Mg3Cd3Te2Se4 (space group P-4m2, No. 115), neutral cadmium monovacancy, in the cadmium-rich limit
functional: r2SCAN+rVV10
defect formation energy: 3.8 eV

TaSbO5 (space group Cc, No. 9), neutral oxygen monovacancy, in the oxygen-rich limit
functional: DFT-HSE06
defect formation energy: 2.6 eV

BaMgO2 (space group P3_121, No. 152), neutral barium monovacancy, in the barium-rich limit
functional: DFT-r2SCAN
defect formation energy: 8.6 eV

HfVO3 (space group R-3, No. 148), neutral oxygen monovacancy, in the oxygen-rich limit
functional: r2SCAN+U
defect formation energy: 6.8 eV